DFT results

- CaCu2SiTe3S (space group No. 7): DFT-r2SCAN volume 26.7 Å³/atom
- NiAu7 (space group No. 139): DFT-r2SCAN (remark: doubtful: it includes the strain energy of another functional's geometry) formation energy 0.07 eV/atom
- Li4Sr4As3P (space group No. 6), at 3 GPa: HSE03 calculated band gap 1.46 eV
- C8H6BrN3O2 (space group P-1), +1.2% biaxial strain in the (001) plane: DD-r²SCANH calculated band gap 5.35 eV
- InGaP2 (space group No. 156), (0001)-plane biaxial strain: -1.5%: PET-OMat-S (machine-learned potential) volume 23.1 Å³/atom
- Al2PAs (space group P-3m1): DFT-r2SCAN density of states within about 0.4 eV of the Fermi level 0.163 states/eV per atom
- RbAgCdS2 (space group No. 13): r²SCANh calculated band gap 2.82 eV
- MoRu6Co (space group No. 35), -0.8% [010] uniaxial strain: DFT-r2SCAN lattice constant a 5.420 Å, lattice constant b 8.438 Å, lattice constant c 4.673 Å, density 11.83 g/cm³, mean distance to the nearest neighbour 2.603 Å, shortest distance from Ru to its first shell of neighbours 2.592 Å
- Nb5WMn4 (space group No. 123): PET-OMat-S (machine-learned potential) volume 15.1 Å³/atom
- Cr2Mn4Al3 (space group No. 164): PBEsol+SOC density of states within about 0.2 eV of the Fermi level 0.609 states/eV per atom
- NiPtCo6 (space group P4/nmm): DFT-PBEsol density of states within about 0.4 eV of the Fermi level 1.127 states/eV per atom, spin polarisation near the Fermi level -59.43 %, largest spin moment on one atom 1.693 μB
- KLiNb2S6 (space group No. 146), (10-10)-plane biaxial strain: +2%: DFT-r2SCAN (remark: doubtful) mean electron effective mass 1.22 m_e
- V5RhCd2 (space group No. 115): MACE-MPA-0 (machine-learned potential) volume 15.2 Å³/atom
- ScTiNi (space group No. 62): DFT-PBEsol volume 16.3 Å³/atom
- Lu3ScO6 (space group No. 148): DFT-r2SCAN mean electron effective mass 0.47 m_e
- Lu2C (space group No. 164), lattice fixed to that of Sc2C: DFT-HSE06 calculated band gap 0.00 eV
- NbCu8 (space group No. 139), lattice fixed to that of NbRh8: DFT-r2SCAN reflectance at 589 nm 51.04 %, refractive index at 589 nm 3.732, extinction coefficient at 589 nm 2.846, refractive index at 193 nm 1.064, extinction coefficient at 193 nm 2.020
- HfWMn4 (space group No. 216), +3% [111] uniaxial strain: PET-OMAD-S (machine-learned potential) energy relative to the unstrained cell 5.572 meV/atom, uniaxial stress, positive in tension 4.657 GPa
- Mg3Y4Ag (space group P4/mmm): DFT-PBEsol formation energy -0.16 eV/atom
- Y2TaNbO8 (space group No. 30), at 12 GPa: vdW-DF-C09 calculated band gap 3.06 eV
- Mg2Zn2S3Se (space group No. 166): DFT-PBEsol volume 17.2 Å³/atom
- SrFeAl2 (space group No. 11): DFT-r2SCAN volume 22.3 Å³/atom
- Fr2AsOF5 (space group I4mm), at 1.5 GPa: DFT-PBEsol calculated band gap 3.01 eV
- Co4Fe2PtNi3 (space group No. 99): DFT-PBEsol volume 11.2 Å³/atom
- Ca2Au4Zn3Ga (space group No. 115): DFT-PBEsol (remark: doubtful) density of states within about 0.2 eV of the Fermi level 0.415 states/eV per atom
- C14H14Cl2ZnN2O (space group No. 2), lattice fixed to that of C14H14Cl2HgN2O: DD-PBE0 calculated smallest direct gap 4.140 eV
- C3H5AuClN (space group No. 11), at 1 GPa: G0W0+BSE binding energy of the lowest direct exciton 1.277 eV, energy of the lowest bright exciton 4.561 eV, refractive index at 589 nm with excitons 1.881
- NaAgTa2N4 (space group No. 1), at 2 GPa: DFT-r2SCAN longest distance from Na to its first shell of neighbours 2.401 Å, change in volume -1.984 %
- SnGeSi3 (space group Imm2): WC (remark: doubtful: it includes the strain energy of another functional's geometry) formation energy 0.09 eV/atom
- Pb5S2SeTe2 (space group No. 107), (110)-plane biaxial strain: +3%: MACE-MPA-0 (machine-learned potential) volume 33.3 Å³/atom
- Ru3Mo4 (space group No. 139): MACE-MPA-0 (machine-learned potential) (remark: doubtful: it relaxed to a cell whose proportions differ from the given one's by over 8%) bulk modulus 266 GPa
- Zr2MnZn (space group No. 123), at 5 GPa: DFT-HSE06 volume 16.7 Å³/atom